DFT results

formula & space group & method & bulk modulus [GPa] & observed \\
\hline
Ba2CuHgO4 (barium copper mercury oxide) & P4/mmm & r2SCAN & 72 & Ba2CuHgO4 (Hg-1201, P4/mmm): bulk modulus 69.4 GPa (optimally doped) \\
Rb4Zn3F10 (rubidium zinc fluoride) & I4/mmm & r2SCAN+rVV10 & 68 & - \\
YCrO3 (yttrium chromium oxide) & Pnma & r2SCAN+U & 207 & bulk modulus 208 GPa (GdFeO3-type perovskite, isothermal, from high-pressure compression) \\
Y2NiGa & P21/m & r2SCAN & 70 & - \\
InMoO4 & P2/c & r2SCAN+rVV10 & 173 & - \\
FeOCl-type ZrNBr & - & r2SCAN+rVV10 & 43 & - \\
anduoite (RuAs2) & - & r2SCAN & 163 & - \\
HgCdO2 (mercury cadmium oxide) & C2/m & r2SCAN+rVV10 & 69 & - \\